First-principles data

According to DFT-r2SCAN, tetragonal zircon bismuth vanadate (for T = 300 K) has a 50% thermal conductivity accumulation frequency of 66 cm⁻¹ and a 90% thermal conductivity accumulation frequency of 321 cm⁻¹.
At the r2SCAN+rVV10 and r2SCAN level, Bi4Te3Se3 [Cm] shows a Froehlich coupling parameter of the electron polaron of 0.365, a polaronic binding energy of a conduction electron of 6.1 meV, an electron-polaron mass m_pol of 0.14 m₀, a hole Fröhlich parameter αh of 0.443, a polaron binding energy Ep (holes) of 7.5 meV and a m* (hole polaron) of 0.22 m₀.